Li3Ge3P7 (space group P21/m) was studied in DFT (r2SCAN), where its cell volume per atom equals 19.7 A^3/atom.

Within r²SCAN+rVV10, Y3Sb (space group P42/n) is found to have a cell volume per atom of 29.7 A^3/atom.

Sc3GaAl3 (space group Imm2) was studied in DFT (r2SCAN), where its cell volume per atom equals 19.1 A^3/atom.

Within DFT (r2SCAN), RbLiZrS3 (space group Cmcm) is found to have a cell volume per atom of 23.2 A^3/atom.

Within DFT (r2SCAN), Li2BiIrO6 (space group R3) is found to have a cell volume per atom of 10.9 A^3/atom.

Within r²SCAN+U, Sr2CuRh3O8 (space group Cm) is found to have a cell volume per atom of 13.6 A^3/atom.

K2Ba2NpO6 (space group C2/m) was studied in DFT (r2SCAN), where its cell volume per atom equals 21.2 A^3/atom.

Ca3Pd9B2Bi (space group P-3m1) was studied in DFT (r2SCAN), where its cell volume per atom equals 18.2 A^3/atom.